Calculated properties

Q: What does DFT (PBEsol) give for GeSc2Te4 in I-4m2, tetragonal?
A: The ΔH_f is -0.82 eV per atom.

Q: What does MACE-MPA-0 (machine-learned potential) give for CaO6PbTi2 in I-42m, tetragonal?
A: The ΔH_f is -2.85 eV per atom.

Task: estimate the PET-OMAD-S (machine-learned potential) result for Ge7SiSn4 in P3m1, trigonal.
Answer: ΔH_f 0.08 eV per atom

Q: What does PET-OMat-S (machine-learned potential) give for GePdPtSi in Pm, monoclinic?
A: The ΔH_f is -0.53 eV per atom.

Q: What does PET-OMat-S (machine-learned potential) give for MoNbS3Se in P3m1, trigonal (remark: doubtful: it includes the strain energy of another functional's geometry)?
A: The ΔH_f is -0.85 eV per atom.

Q: What does PW91 give for Hf3NbC4 in R-3m (remark: doubtful: it includes the strain energy of another functional's geometry)?
A: The ΔH_f is -0.93 eV per atom.

Task: estimate the PET-OMat-S (machine-learned potential) result for AsNPb3 in Pnma, orthorhombic (remark: doubtful: it relaxed to a cell whose proportions differ from the given one's by over 8%).
Answer: ΔH_f 0.37 eV per atom

Q: What does SevenNet-l3i5 (machine-learned potential) give for a 2D sheet of S3SeTi2?
A: The ΔH_f is -1.25 eV per atom.

Q: What does DFT-LDA give for S8Ta4W in P-3m1, trigonal (remark: doubtful: it includes the strain energy of another functional's geometry)?
A: The ΔH_f is -1.10 eV per atom.

Q: What does DFT (PBEsol) give for As4Ga5P2Sb in R3, rhombohedral?
A: The ΔH_f is -0.14 eV per atom.

Task: estimate the PET-OMat-S (machine-learned potential) result for Ge4HfN8Si in C2/m, monoclinic.
Answer: ΔH_f -0.33 eV per atom

Task: estimate the DFT (PBEsol) result for ReRu in Pm-3m, cubic.
Answer: ΔH_f 0.59 eV per atom

Task: estimate the DFT (PBE) result for BiDy2La5Ni2 in P4/mbm, tetragonal.
Answer: ΔH_f -0.30 eV per atom

Q: What does DFT (PBEsol) give for I6Li2PbSn in P4/mmm, tetragonal?
A: The ΔH_f is -0.68 eV per atom.

Q: What does PBE+D3(BJ) give for GeLiNO in Pca2_1, orthorhombic?
A: The ΔH_f is -1.24 eV per atom.

Task: estimate the DFT (PBEsol) result for Nb3P4Ta in C2/m, monoclinic.
Answer: ΔH_f -0.65 eV per atom

Q: What does DFT (PBE) give for CuMoNi2 in P-6m2, hexagonal?
A: The ΔH_f is 0.09 eV per atom.

Q: What does DFT (PBEsol) give for TiWCo2 in P4/mmm?
A: The ΔH_f is -0.15 eV per atom.

Q: What does PET-OMat-S+D3(BJ) (machine-learned potential) give for Al3As2In3P4 in Cm, monoclinic?
A: The ΔH_f is -0.33 eV per atom.

Q: What does rSCAN give for Li3Zn in I4/mmm, tetragonal (remark: doubtful: it includes the strain energy of another functional's geometry)?
A: The ΔH_f is -0.08 eV per atom.

Q: What does DFT (PBEsol) give for Mg3SeTe2 in I-4m2, tetragonal?
A: The ΔH_f is -0.94 eV per atom.

Task: estimate the DFT-LDA result for C2TaV in P2/m, monoclinic.
Answer: ΔH_f -0.62 eV per atom

Task: estimate the optB88-vdW result for MoN3TaW in R3, rhombohedral.
Answer: ΔH_f -0.72 eV per atom

Task: estimate the SevenNet-l3i5+D3(BJ) (machine-learned potential) result for SnSiO4 in R-3m.
Answer: ΔH_f -1.82 eV per atom

Task: estimate the DFT (PBE) result for ScTaO4 in Pbcn.
Answer: ΔH_f -3.12 eV per atom

Task: estimate the PET-OMat-S (machine-learned potential) result for Co2FeMnNi4 in Pmm2, orthorhombic.
Answer: ΔH_f -0.07 eV per atom

Q: What does r2SCAN+SOC give for YNbSe2Te2 in P-6m2 (remark: doubtful: it includes the strain energy of another functional's geometry)?
A: The ΔH_f is -0.91 eV per atom.

Q: What does DFT (PBE) give for MoSe6W in Pmma, orthorhombic?
A: The ΔH_f is 0.10 eV per atom.

Task: estimate the PBE+U result for Li2NaO4V in Pmn2_1, orthorhombic.
Answer: ΔH_f -2.45 eV per atom

Task: estimate the MACE-MPA-0 (machine-learned potential) result for MnFePd3Ni3 in P4mm.
Answer: ΔH_f -0.12 eV per atom

Task: estimate the SevenNet-0 (machine-learned potential) result for cubic lead hafnate in Pm-3m, cubic.
Answer: ΔH_f -2.58 eV per atom

Q: What does SCAN give for HfO8Zr3 in I-42m, tetragonal (remark: doubtful: it includes the strain energy of another functional's geometry)?
A: The ΔH_f is -3.83 eV per atom.